Simulation summary

Task: estimate the DFT-r2SCAN result for Y₄Ge₂N (space group I4/mmm, #139).
Answer: bulk modulus 89 GPa

Q: What does DFT-r2SCAN give for Heusler SnZrCo₂?
A: The unscreened intraband plasma energy is 3.18 eV, the energy of the lowest plasmon mode is 17.40 eV, the fraction of incident sunlight absorbed by an opaque specimen is 54 %, the visible transmittance T_vis at a film thickness of 10 nm is 19 % and the mean imaginary part of the interband dielectric function from 800 to 2500 nm is 8.3.